Simulation summary

the gas-phase reaction Ti(NMe2)(OMe)3 → Ti(NMe2)(OMe)2 + OMe by a collision-limit estimate on ωB97M-V//PBE0-D3(BJ) (remark: not checked against measurements; unsure, as CCSD(T) disagrees) => log10(k∞,max/s⁻¹) at 200 °C -23.0, log10(k∞,max/s⁻¹) at 300 °C -15.7, log10(k∞,max/s⁻¹) at 400 °C -10.5
single H trapped at an O vacancy in amorphous In–Zn–O with an In:Zn cation ratio of 1:5, averaged over sites by HSE06 (relaxed in HSE06) + transition-state theory with r2SCAN prefactors (remark: a learned potential made the glass; not checked against measurements) => common logarithm of the jump frequency in s⁻¹ for the lowest-barrier H migration step among metal cations, charge state +1, at 100 °C -3.5, common logarithm of the jump frequency in s⁻¹ for the lowest-barrier H migration step among metal cations, charge state +1, at 250 °C 1.3, common logarithm of the jump frequency in s⁻¹ for the lowest-barrier H migration step among metal cations, charge state +1, at 400 °C 4.0
the reaction TiBr4* + Si* → TiBr3* + SiBr* on Si-terminated C54-TiSi2(111) by rev-vdW-DF2 (remark: this method missed its lab check; the surface itself rearranges; the barrier may be too low, as DFT didn't follow the whole path) => barrier height from the separately adsorbed reactants 0.34 eV
w-Al<sub>0.67</sub>Sc<sub>0.33</sub>N(0001) capacitor (Mo(110) electrodes, shorted, V = 0), 8 cation planes thick, ordered alloy with zigzag chains of the rarer cation, bcc Mo strained to fit the film, abrupt single-domain model, with 1 N added for each outermost cation at its top interface, polarized toward the top interface, planes counted from the interface that the polarization points away from by r2SCAN+rVV10 (remark: not checked against measurements) => mean net Bader charge on the cations of cation layer 7 2.22 e, mean net Bader charge on the cations of cation layer 8 2.23 e
lanthanum-doped wurtzite GaN (8.33% of cation sites), (0001) film, +1% epitaxial strain, one Ga<sub>44</sub>La<sub>4</sub>N<sub>48</sub> SQS supercell by DFT-LDA (remark: not checked against measurements) => unit-cell parameter a 3.255 Å, c 5.175 Å
clean Pt(111) compared with amorphous SiO<sub>2</sub> with an OH density of 4.1 nm⁻², initial uptake of tricarbonyl(trimethylenemethane)ruthenium after the inhibitor (dimethylamino)trimethylsilane (100 Pa; a layer with a one-molecule gap in each cell wherever it stays), precursor partial pressure 10 Pa by transition-state theory on optB88-vdW//r2SCAN+rVV10 (no better than guessing on published processes) (remark: r2SCAN+rVV10 missed its lab check on sticking probabilities; first steps on ideal surfaces, not a film's selectivity; one patch of a glass that a learned potential made; the limits are for a further step that takes 1 s or no time; the reference surface relaxed to a lower form; the slab has a lower form; this approach missed its lab check on selectivity; uptake on Pt(111) may be too high; uptake on SiO2 is rough) => lower limit of log_10[R<sub>uptake</sub>(Pt(111))/R<sub>uptake</sub>(SiO<sub>2</sub>)] at 250 °C 13.7, upper limit of log10(R_Pt(111)/R_SiO<sub>2</sub>) for uptake at 250 °C 15.8
gas-phase EI fragmentation pathway SiF<sub>2</sub> + e⁻ → SiF + F⁺ + 2e⁻ by CCSD(T)//ωB97X-D3(BJ) (remark: not checked against measurements) => thermochemical reaction threshold ΔE(0 K) 23.95 eV
β-gallium oxide (C2/m), Li<sub>Ga</sub> center, 4i lattice site, nearest-neighbour shell of 4 O atoms, mean separation 1.85 Å by r2SCAN with HSE06 band edges (remark: a lower state may be missing; a further charge may be stable) => q<sub>min</sub> (lowest stable charge state) -2 e
monoclinic HfO2, Tc on Hf's site, net spin 0 μB at charge -3 and 1 μB at charge -4, in a metastable form at charge -3 by HSE06 hybrid DFT (remark: one charge is never the lowest (negative U); a lower electronic state was found; such values missed their lab check) => FWHM at 0 K of the luminescence from electron capture by a centre of charge -3 0.49 eV
Si<sub>32</sub>P<sub>4</sub>O<sub>74</sub> supercell representing PSG with Si/P = 8, one Ar atom, at the minimum-energy site of one simulation cell, centre 3.26 Å from the closest atom of the guest-free glass, closest contact Ar···O = 3.27 Å by rev-vdW-DF2 on r2SCAN+rVV10 geometries (remark: not checked against measurements; the glass is a bond-switching model) => binding energy of the dissolved species in the host (free gas as zero, negative if bound) -0.27 eV
fluorinated In<sub>2</sub>O<sub>3</sub>(111) surface of the bixbyite phase at a F coverage of 3.4 nm⁻², ligand transfer F* + Si(CH3)3(NMe2) → NMe2* + SiF(CH3)3, which hands NMe2 to a top In atom (originally bonded to 3 O and 3 F), 1.78 nm^2 surface supercell by r2SCAN+rVV10 (remark: this method missed its lab check on barriers; a higher saddle may lie on the way; the barrier may be largely the molecule's release from another site) => activation energy from the adsorbed state 1.78 eV, ΔE<sub>TS</sub> (relative to the separated reactants) 0.73 eV, E<sub>TS</sub> − E<sub>products</sub>(ads) 0.50 eV
polar orthorhombic Hf<sub>0.75</sub>Zr<sub>0.25</sub>O<sub>2</sub> (S.G. 29, Pca21), 3.12% O site vacancies, uncompensated, σ = 0, single SQS configuration, Hf<sub>24</sub>Zr<sub>8</sub>O<sub>62</sub> by r2SCAN+rVV10 (remark: not checked against measurements) => ε<sub>r</sub>^S (static, mean) 22.1, mean electronic dielectric constant 5.20, static dielectric constant along the long a axis at fixed strain 19.5, static relative permittivity ε<sub>r</sub> along the b axis at constant strain 23.8, κ along the polar axis c (static, fixed strain) 23.0
bare W(110) surface, reaction Hf(NEtMe)4 → C12H31HfN4* + H* (by C-H scission; Hf(NEtMe)4 = tetrakis(ethylmethylamido)hafnium) at a full inhibitor layer of (dimethylamino)trimethylsilane (bound by SiMe3(NMe2) → SiC5H14N* + ½ H2; 2.0 per nm²), simulation cell cross-section 1.48 nm² by rev-vdW-DF2//r2SCAN+rVV10 (remark: not checked against measurements; the inhibitors move aside, over an unknown barrier) => saddle-point energy relative to the isolated reactants 0.77 eV, transition-state destabilization by the inhibitor (positive if raised), inhibited minus uninhibited surface at their respective best sites 3.60 eV, final-state energy with products adsorbed, relative to reactants at infinite separation -0.30 eV
bare Pd(111), etch step XeF2(g) → F (on 3 Pd) + XeF (on 1 Pd) (XeF2 breaking its Xe-F bond), 1.05 nm² cell by r2SCAN+rVV10 (remark: not checked against measurements; no saddle was found; r2SCAN+rVV10's magnetism here may be an artefact) => forward activation energy, relative to the initial state (IS) 0.00 eV
amorphous In-Ga-Zn oxide (In:Ga:Zn = 1:3:6), O atom (bonded to 1 In, 1 Ga and 2 Zn; 2.76 Å from the defect) at an O vacancy holding two H (charge 0; as two H on metals; the missing O was bonded to 1 Ga and 3 Zn; nearest metals Zn at 2.0 Å, Zn at 2.1 Å, Ga at 2.6 Å, Zn at 2.8 Å and Zn at 3.3 Å) by r2SCAN meta-GGA (remark: such values missed their lab check; a learned potential made the glass) => ¹⁷O C_Q -2.68 MHz, η<sub>Q</sub> 0.56
otherwise bare Si(001)-(2×1), reaction SiH2Cl* → SiHCl* + H* (decomposition of an adsorbed fragment; the group's H moves to a surface Si atom that is three or more bonds from its site, and its Si atom bonds to a surface Si atom that is two bonds from its site) at the two atoms of one dimer (Si-SiH2Cl and Si-Cl), periodic surface cell, 2.36 nm² by RPBE//r2SCAN+rVV10 (remark: not checked against measurements; a bare dimer is flat rather than buckled in some state) => Δ<sub>r</sub>E -0.22 eV, reaction energy into the product at the optimal site identified -0.65 eV